{"compound": "Pb3Se2Te", "space_group": "P2/m", "method": "HSE06", "calculated Eg [eV]": 0.63}